Computed values

Within rSCAN, La2RuVO6 in P4/mmm (remark: doubtful) is found to have a net magnetic moment of 0.10 μB/atom. SbFeNi2O6 in R3, no. 146 (+2% (0001) biaxial strain, out-of-plane dimension fixed) was studied in PBE (remark: doubtful), where its net magnetic moment equals 0.50 μB/atom. Sr2Y2Fe4O11 in Cmmm was studied in PBE+U, where its net magnetic moment equals 0.00 μB/atom. Within LDA, FePtNi2 in Cmmm is found to have a net magnetic moment of 1.09 μB/atom. Within LDA, Ag2NiMn in P4/mmm, no. 123 is found to have a net magnetic moment of 1.04 μB/atom. VTiS2Te2 in P3m1, no. 156 was studied in PBE+D3(BJ), where its net magnetic moment equals 0.07 μB/atom. VOCl in Pmmn, no. 59 (biaxial ε∥ = +2.25%, (001) plane) was studied in r2SCAN+D3(BJ), where its net magnetic moment equals 0.67 μB/atom. Within PBE+U, MnIrCa2O6 in P2_1/c, no. 14 is found to have a net magnetic moment of 0.20 μB/atom.